Computed values

orthorhombic ordered ScSn₀.₇₅Ge₀.₂₅ (No. 25)
functional: rev-vdW-DF2
density of states within about 0.2 eV of the Fermi energy: 0.604 states/eV per atom

monoclinic Y₄Ga₅Ge (yttrium gallium germanide) (No. 12)
functional: GGA-PBEsol
density of states within about 0.2 eV of the Fermi energy: 0.766 states/eV per atom

Au6Si (R-3)
functional: r²SCAN
density of states within about 0.2 eV of the Fermi energy: 0.267 states/eV per atom

cubic Mo (molybdenum) (No. 229), -1.5% biaxial strain in the (111) plane
functional: r²SCAN
density of states within about 0.2 eV of the Fermi energy: 0.565 states/eV per atom
average vF: 8.482 10⁵ m/s
E_strain: 10.22 meV per atom
mean in-plane normal stress in the tension-positive convention: -6.472 GPa

rhombohedral Mg-Rh-Pd-Ag compound Mg₄RhPd₂Ag (No. 166), +2% biaxial strain in the (0001) plane
functional: vdW-DF-C09
density of states within about 0.2 eV of the Fermi energy: 0.416 states/eV per atom

tetragonal AuCu₅P (gold copper phosphide) (No. 123)
functional: vdW-DF3-opt2
density of states within about 0.2 eV of the Fermi energy: 0.374 states/eV per atom

tetragonal CaCoGe (calcium cobalt germanide) (No. 129), at 6 GPa
functional: HSE06
density of states within about 0.2 eV of the Fermi energy: 0.341 states/eV per atom
Hill-averaged shear modulus GH: 59.24 GPa
VRH-averaged elastic modulus E: 148.4 GPa
C11: 213.2 GPa
C12: 55.86 GPa
C13: 62.12 GPa

rhombohedral Ba-Ir-Ni-Zn compound Ba₂IrNiZn₆ (No. 166), -1% uniaxial strain along [1-100]
functional: r²SCAN
density of states within about 0.2 eV of the Fermi energy: 0.286 states/eV per atom
E_strain: 0.317 meV per atom
tension-positive uniaxial stress: -0.429 GPa

tetragonal Fr₂PdF₅ (francium palladium fluoride) (No. 123), -1% biaxial strain in the (001) plane
functional: r²SCAN
density of states within about 0.2 eV of the Fermi energy: 0.074 states/eV per atom
E_strain: 0.962 meV per atom
mean in-plane normal stress in the tension-positive convention: -0.381 GPa

cubic Pd-Mn-Ga compound Pd₂MnGa (No. 225), at 5 GPa
functional: GGA-PBEsol
density of states within about 0.2 eV of the Fermi energy: 0.475 states/eV per atom
average vF: 6.490 10⁵ m/s
spin polarisation in the vicinity of the Fermi level: -20.64 %
largest single-site spin moment (m_max): 3.696 μB

orthorhombic Co-Pd-Ni compound Co₃Pd₄Ni (No. 25)
functional: LDA
density of states within about 0.2 eV of the Fermi energy: 1.256 states/eV per atom
spin polarisation in the vicinity of the Fermi level: -77.35 %
largest single-site spin moment (m_max): 1.864 μB

orthorhombic Fe-Pt-Al compound Fe₃Pt₄Al (No. 47)
functional: HISS
density of states within about 0.2 eV of the Fermi energy: 0.278 states/eV per atom
spin polarisation in the vicinity of the Fermi level: -29.27 %
largest single-site spin moment (m_max): 3.451 μB